HISS run on monoclinic La2Rh2Zn (space group No. 15), (001) facet, 11.5 Å thin film finished: electron work function = 3.29 eV